Calculated properties

With DFT (PBEsol), we obtain for MoTa (Cmmm, no. 65) a Fermi-level density of states of 0.653 states/eV per atom, a mean Fermi speed of 7.014 10⁵ m/s, an arithmetic mean of the Voigt and Reuss shear moduli of 86.21 GPa, a VRH-averaged elastic modulus E of 231.6 GPa, a Poisson's ratio (Hill) of 0.343 and an isotropic aggregate VP of 5.066 km/s.

Calculations on CdHgSSe (Pmm2, no. 25) with SevenNet-0 (machine-learned potential) (remark: without LO-TO splitting) yield a maximum zone-center phonon frequency (no LO-TO splitting) of 228 cm⁻¹.

Calculations on In₃GaN₄ (P4̄3m, no. 215) with DFT (PBE) (remark: doubtful) yield an empirically predicted hardness HV of 8.715 GPa, an isotropic aggregate VP of 5.643 km/s, a S-wave velocity of the polycrystalline material of 2.971 km/s and a Debye temperature from elastic constants of 401.7 K.

Calculations on Mg₂GeO₂Se₂ (Cm, no. 8) (uniaxial strain ε = -4.5% along [010]) with DFT (PBEsol) yield a cell volume per atom of 19.2 Å3/atom.

Calculations on In₄PAs₃ (R3m, no. 160) (at a pressure of 2 GPa) with DFT (PBEsol) yield a cell volume per atom of 26.7 Å3/atom.

With MACE-MPA-0 (machine-learned potential), we obtain for Ta₆O (C2/m, no. 12) ((001)-plane biaxial strain: -2%) a cell volume per atom of 16.4 Å3/atom.

Calculations on NiCs₃Cl₅ (I4/mcm, no. 140) with DFT (PBE) yield a cell volume per atom of 37.4 Å3/atom.

With PBE+D3, we obtain for AuLi₂KO₂ (P1, no. 1) (remark: doubtful: it includes the strain energy of another functional's geometry) a relative energy vs. I4mm ordering of 58.88 meV/atom.